First-principles data

crystal & functional & remark & static dielectric constant \\
\hline
La0.95Hf0.05O1.21N0.21 glass & DFT (r2SCAN) & a learned potential made the glass & 27.0 \\
amorphous Al69Y31 oxynitride with 30% N & DFT (r2SCAN) & a learned potential made the glass & 12.2 \\
Ge16As5Se16S63 glass (at.%) & DFT (r2SCAN) & a learned potential made the glass & 5.95 \\
Al0.78Y0.12B0.1O0.6N0.6 glass & DFT (r2SCAN) & a learned potential made the glass & 9.85 \\